Simulation summary

cubic platinum (Fm-3m), Ir_Pt at the (111) CTB by PBEsol on r²SCAN geometries (remark: not checked against measurements) => ΔE_seg (site adjacent to the fault plane, nearest position, negative = segregation favored) 0.004 eV, E_seg at the most stable site near the fault, negative for binding -0.016 eV
amorphous WO3, OH coverage 4.1 nm⁻² (native WOx model), reaction O-[C3H9Si]* + HfCl4 → O-HfCl3* + [C3H9Si]Cl at a full inhibitor layer of (dimethylamino)trimethylsilane (bound by SiMe3(NMe2) + H* → SiC3H9* + C2H7N; 2.7 per nm²), 1.46 nm² cell by rev-vdW-DF2//r²SCAN+rVV10 (remark: not checked against measurements; one patch of a glass that a learned potential made) => ΔE, separated reactants → adsorbed products 0.99 eV, ΔE_rxn (separated reactants → separated products) 0.19 eV
InGaZnO4 in a low-density amorphous state at 5.24 g/cm³, O atom (neighbours Zn at 1.90 Å (which has 4 O), In at 2.02 Å (4 O), In at 2.18 Å (6 O); 2.43 Å from the defect) at interstitial H (charge 0; as H on metal; nearest metals Zn at 1.8 Å, In at 2.4 Å, Zn at 2.6 Å, In at 2.7 Å and Zn at 2.8 Å) by LAK on r²SCAN geometries (remark: a learned potential made the glass; the structure isn't a minimum in HSE06; this form is never the stable one in HSE06) => l = 0 component of the spin population in the atom's PAW augmentation sphere 0.004 electrons, on-site p spin magnetisation within the PAW radius 0.160 electrons
breaking of the germanium-germanium bond in GeHF2-GeH3 (a molecular model of germanium) by the HF2⁻ ion in water, 3 further explicit waters, etchant at 1 mol/L, associative path by LC-ωPBE-D3(BJ)/SMD//B3LYP-D4 (remark: this method missed its lab check; B3LYP-D4 and ωB97M-V disagree, so the saddle may be misplaced; ωB97M-V's barriers for Ge and SiGe are far above those from measured etch rates) => free energy of activation ΔG_act (25 °C, max. rise from reactants or any prior minimum) 154.2 kJ/mol, log10 of the pseudo-first-order Eyring rate constant per bond in s⁻¹ at 25 °C and 1 mol/L etchant -14.2
Au cluster with 3 atoms on Ta(110), lowest form found, unreacted with the surface by PBEsol (remark: the same calculation in r2SCAN+rVV10 missed its lab check) => −E_form per atom of the adsorbed cluster, relative to isolated adatoms (positive = stable) 0.00 eV, energy to remove one atom from the cluster as an isolated adatom 0.03 eV, per-atom energy with the bulk metal as zero -0.85 eV, binding energy per atom relative to free atoms (positive = bound) 4.58 eV
one Sn atom on free-standing monolayer h-BN with a four-atom hole (one N and its three neighbours) whose 6 rim atoms each carry one H, where it lands by r²SCAN+rVV10 => q_Bader(Sn) 0.00 e, Hirshfeld atomic spin moment, Sn 1.68 μB, net spin moment 2 μB, minimum Sn–N distance 2.56 Å
amorphous In-Zn mixed oxide with a molar In-to-Zn ratio of 1:2, O atom (bonded to 2 In and 2 Zn; 2.80 Å from the defect) at an O vacancy (charge +2; the missing O was bonded to 4 In; nearest metals In at 2.4 Å, In at 2.4 Å, In at 2.5 Å, In at 2.7 Å and Zn at 3.0 Å) by r2SCAN (remark: such values missed their lab check; a learned potential made the glass; the structure isn't a minimum in HSE06) => nuclear quadrupole coupling constant C_Q of ¹⁷O 2.85 MHz, EFG tensor asymmetry 0.47
bare p(2×2) reconstruction of Si(100), dimers buckled, reaction HfCp(NMe2)3 → Hf(C5H5)(NMe2)2* + NMe2* (dissociative adsorption), 1.18 nm² cell by r²SCAN+rVV10 (remark: the saddle covers only a later part of the step) => ZPE(TS) − ZPE(initial state of the path) 0.00 eV, difference in zero-point energy between the transition state and the separated reactants 0.07 eV
loss of one H atom from adsorbed CH3C(CH)C(CH3)CHO to the Ru(10-15) surface, leaving CH3C(C)C(CH3)CHO* and H* by r²SCAN+rVV10//rev-vdW-DF2 (remark: the same calculation in rev-vdW-DF2 missed its lab check) => ETS − EIS, with the adsorbed reactant as initial state 0.08 eV
Si₂Ge≡Ge• centre near the SiO2/relaxed Si0.25Ge0.75(001) interface, 1.4 Å into the Si0.25Ge0.75 from interface 1, total charge +1, reaction: Ge-H + H on an anion → bare Ge + H2 by HSE06 (remark: one path at one site in one model; the reactants have a lower arrangement; this method missed its lab check) => forward barrier height 0.15 eV, ΔE_rxn -0.27 eV
Si27C18O45H54 model of porous organosilicate glass (SiCOH) with two methyls for every three silicon atoms, reaction Si-CH3 + HF → Si-F + CH4 of one molecule with one Si-CH3 bond, at one 1.84 Å bond picked as typical, with the attacked Si bonded to 3 O and 1 C, and the leaving C to 3 H and 1 Si at angles of 111°, 111° and 111° to the bond, with the molecule beside it, before it reacts by r²SCAN+rVV10 (remark: the glass is a bond-switching model) => distance of the departing carbon atom from the attacked silicon atom 1.83 Å, r(Si_attacked–F_molecule) 3.13 Å, r(F_mol···H_transferred) 0.97 Å, leaving C–transferred H separation 2.93 Å
aqueous conversion of [Hf(NH2O)(OH)3(H2O)2] (distorted pentagonal bipyramidal, singlet, ligand bound by 1 O on N and 1 amine N) to [Hf(NH2O)(OH)3(H2O)] (trigonal prismatic, singlet, ligand bound by 1 O on N and 1 amine N), balanced by liquid water; ligand, in any protonation state: hydroxylamine by LC-ωPBE-D3(BJ)/SMD//B3LYP-D4 with no outer waters (remark: not checked against measurements) => change in standard Gibbs free energy at 25 °C 4.5 kJ/mol
4H-carborundum, F-vacancy pair (FC–VSi), 4H polytype, charge -2, spin 1/2, on the hexagonal site of Si and the quasi-cubic site of C, about C1 symmetry, nucleus: C with 3 Si at 1.79 to 1.80 Å, 3.38 Å from the atom with the most spin by HSE06 => isotropic HFCC for ¹³C 21.7 MHz, ¹³C anisotropic hyperfine parameter b (A∥ = a + 2b) 4.73 MHz, Voronoi atomic spin population ρ 0.050 electrons, local s-channel spin population (PAW-sphere projection) 0.004 electrons, spin-up minus spin-down p occupation in the atom's PAW sphere 0.026 electrons
I atom transfer from adsorbed AlHI2 to the Al-terminated θ-CuAl2(001) surface, leaving AlHI* by harmonic transition-state theory on r²SCAN+rVV10//rev-vdW-DF2 (remark: the same calculation in rev-vdW-DF2 missed its lab check on barriers) => base-10 logarithm of the forward reaction rate constant in s⁻¹ at 200 °C 9.5, base-10 logarithm of the forward reaction rate constant in s⁻¹ at 300 °C 10.0, base-10 logarithm of the forward reaction rate constant in s⁻¹ at 400 °C 10.4, log10 kb (s⁻¹ per site, unit coverages) at 300 °C 9.5, log₁₀ of the surface reaction probability per collision from the gas phase at 300 °C 0.0
gas-phase reaction IrBr3 + H2 → IrHBr2 + HBr by CCSD(T)//PBE0-D3(BJ) (remark: not checked against measurements; a ground state's spin is unsure; the program warned about an electronic state) => ΔrH(298 K) -2.6 kJ/mol
aqueous [Hf(C6H4O2)(OH)4]²⁻, octahedral, singlet, ligand bound by 2 phenolic O; ligand, in any protonation state: catecholate by ωB97M-V/SMD//B3LYP-D4 with 12 explicit outer waters => net intrinsic atomic orbital charge of the outer-sphere water molecules -0.71 e
zero-bias junction of FE Hf0.5Zr0.5O2(001) (Pca2_1) with Ti-terminated TiN(111) on both sides, 8 cation planes thick, ordered alloy, rock-salt TiN strained to fit the film, abrupt single-domain model, polarization counted from cubic fluorite, with 1 O added for each outermost cation at its top interface, at the bottom electrode by r²SCAN+rVV10 (remark: this method missed its lab check; a band edge is near the Fermi level in r2SCAN+rVV10, so carriers may spill into the film; includes any change in the interface's bonding) => Φn(P away from electrode) − Φn(P toward electrode) 0.41 eV, change in electron Schottky barrier height on polarization reversal, scaled to a thick film (P away from minus toward the electrode) 0.51 eV, effective screening length of the metal–ferroelectric interface 0.041 Å
amorphous 5:1:6 indium-gallium-zinc oxide, In atom (neighbours O at 2.08, 2.12, 2.13, 2.15, 2.26 and 2.46 Å; nearest metal Zn at 3.02 Å), defect-free, quenched sample 4 by HSE06 ΔSCF on r²SCAN geometries (remark: not checked against measurements; a learned potential made the glass) => ΔBE(In 3d) relative to the In mean in the defect-free film -0.26 eV
atomic Cl adsorbed on fluorinated monoclinic HfO2(001), with 7.6 bridging F per nm², coverage 0.95 per nm² by r²SCAN+rVV10 (remark: one of several forms of this termination; the surface is metastable, as it has a lower form) => net QTAIM charge of the adsorbate -0.30 e, vacuum energy level shift on adsorption 0.19 eV, modulus of the adsorbate's Hirshfeld-projected spin magnetic moment 0.52 μB
cubic molybdenum (Im-3m), migration of the P interstitial by r²SCAN+rVV10 on rescaled r²SCAN geometries (remark: not checked against measurements; the barrier differs much at the rougher settings that chose the path) => migration energy for three-dimensional diffusion excluding zero-point energy 0.33 eV, ZPE-corrected 3D migration barrier (ZPE from r2SCAN) 0.31 eV
amorphous-phase Si4O5N2, reaction Si-N + HF → Si-F + H-N of one molecule with one Si-N bond, lowest found in a search over such bonds by r²SCAN on r²SCAN+rVV10 geometries (remark: the same calculation in r2SCAN+rVV10 missed its lab check on reaction energies; a learned potential made the glass) => ΔE_rxn (vs. free molecule + empty glass, negative = favourable) -2.79 eV
Q³ α-cristobalite SiO2(101) surface (4.9 SiOH nm⁻²), band of the antisymmetric Hf-O stretch of OH bonded to Hf (one mode per cell) at the reacting site before the step Hf-O-H* + SiH3(NiPr2) → Hf-O-SiH3* + HNiPr2 (earlier: HfCl4 binds at O-H and loses Cl as HCl, then H2O replaces the grafted group's Cl with OH, releasing HCl (three times)), 1.6 nm² cell by PBEsol (remark: such values missed their lab check in r2SCAN+rVV10; less sure, as it couples to atoms that were held) => band position (harmonic approximation) 530 cm⁻¹
first activated complex formed as H2SO4 breaks the Si–N bond of Si(OH)3–N(SiH3)2 (a cluster mimicking silicon nitride) in aqueous medium, 3 further explicit waters, etchant at 1 mol/L, its parts already together, associative path; at this point: Si-O forms and H transfer by ωB97M-V/SMD//B3LYP-D4 => Si–N(leaving group) Wiberg bond index 0.52, net atomic charge of the silicon centre from intrinsic atomic orbitals 1.85 e, partial charge on the leaving nitrogen from intrinsic atomic orbital analysis -1.11 e, Wiberg bond index of the forming Si–O bond 0.24
Rh adatom on Rh(1 ML)/Ir(111), pseudomorphic by RPBE (remark: not checked against measurements; functionals disagree on its spin; the added element's arrangement is assumed) => lowest-barrier direction's hop activation energy 0.135 eV